Q: What does transition-state theory on rev-vdW-DF2//r2SCAN+rVV10 give for AsH3 adsorbed on dried amorphous SiO$_2$ with 1.4 × 10¹⁴ free OH/cm² and strained, exposed surface Si (simulation cell cross-section 1.45 nm²) (remark: not checked against measurements; one patch of a glass that a learned potential made; the slab has a lower form)?
A: The Arrhenius activation energy of molecular desorption (250 °C) is 0.23 eV, the log10 of the rate constant of molecular desorption in s⁻¹ (150 °C) is 12.4 and the log10 of the rate constant of molecular desorption in s⁻¹ (250 °C) is 12.9.